First-principles data

Within RPBE on r2SCAN+rVV10 geometries, a zero-bias MIM junction of FE ZrO₂(111) (Pca2_1) with Ru(0001) on both sides (6 cation planes thick, hcp Ru strained to fit the film, abrupt single-domain model, polarization counted from cubic fluorite, with 1/2 F added for each outermost cation at its top interface, polarized toward the top interface) (remark: not checked against measurements; the film became distorted at an interface; includes any change in the interface's reconstruction) is found to have an energy change from the stoichiometric interface (relative to F2 at 0 K, uncorrected) of -3.01 eV per F added.
a shorted capacitor of wurtzite Al0.67Sc0.33N (0001) between Mo(110) electrodes (8 cation planes thick, ordered alloy with zigzag chains of the rarer cation, bcc Mo strained to fit the film, single domain, with 1/3 F added for each outermost cation at its top interface, polarized away from the top interface) was studied in r2SCAN+rVV10 (remark: not checked against measurements; an interface reacted; includes any change in the interface's reconstruction), where its energy change from the stoichiometric interface (relative to F2 at 0 K, uncorrected) equals -3.64 eV per F added.